Simulation summary

Compound; Space group; System; Functional; Remark; Result
TaNbRu2Co2; Imm2; -; DFT-PBEsol; -; density of states within about 0.2 eV of the Fermi level 1.338 states/eV per atom
Cs2AuAlI6; P4/mmm; -; DFT-PBE; doubtful; density of states within about 0.2 eV of the Fermi level 0.097 states/eV per atom
MnFePd3Ni3; Pmm2; -; revPBE; -; "density of states within about 0.2 eV of the Fermi level 0.690 states/eV per atom; spin polarisation near the Fermi level -38.84 %; largest spin moment on one atom 3.547 μB"
InCu2; P6/mmm; on the lattice of LaCu2; DFT-PBE; -; "density of states within about 0.2 eV of the Fermi level 0.400 states/eV per atom; mean Fermi velocity 9.696 10⁵ m/s"
WPtTe4; -; sheet; revPBE; -; density of states within about 0.2 eV of the Fermi level 0.801 states/eV per atom
VWCrN3; P3m1; -; DFT-PBEsol; -; density of states within about 0.2 eV of the Fermi level 0.603 states/eV per atom
Ti2PdPt; Pmm2; -; rSCAN; -; "density of states within about 0.2 eV of the Fermi level 0.923 states/eV per atom; mean Fermi velocity 3.497 10⁵ m/s"
MoN (molybdenum mononitride); F-43m; -; r²SCAN+D3(BJ); -; "density of states within about 0.2 eV of the Fermi level 1.001 states/eV per atom; mean Fermi velocity 4.021 10⁵ m/s; energy relative to the P63mc structure 431.4 meV/atom"
In3AlN3As; R3m; -; DFT-PBE; doubtful; density of states within about 0.2 eV of the Fermi level 0.073 states/eV per atom
BeMn2S2Se; P3m1; -; DFT-PBE; not the ground state; "density of states within about 0.2 eV of the Fermi level 0.304 states/eV per atom; spin polarisation near the Fermi level -44.81 %; largest spin moment on one atom 4.279 μB"
CuOsCa2O6; Fm-3m; -; rVV10; -; "density of states within about 0.2 eV of the Fermi level 0.570 states/eV per atom; spin polarisation near the Fermi level 36.41 %; largest spin moment on one atom 0.775 μB"
W2N (ditungsten nitride); I41/amd; -; DFT-PBEsol; -; density of states within about 0.2 eV of the Fermi level 0.569 states/eV per atom